Simulation summary

We ran DFT-HSE06 on stannite Cu2CdSiTe4 and found that its calculated largest spacing between adjacent energy levels near the Fermi level is 1.270 eV and its calculated energy separation between the highest filled and lowest empty states is 1.270 eV.